Simulation summary

Q: What does optB86b-vdW on r2SCAN geometries give for solute Fe atoms in hexagonal TaSi2 (#180) (rich limits from the elemental reference phases or the onset of spontaneous vacancy formation, neglecting secondary compound phases) (remark: the same calculation in r2SCAN missed its lab check; this route is in doubt)?
A: The equilibrium activation energy of diffusion by Ta vacancies, from its most stable site (Ta-rich) is 9.29 eV and the equilibrium activation energy of diffusion by Ta vacancies, from its most stable site (Si-rich) is 6.73 eV.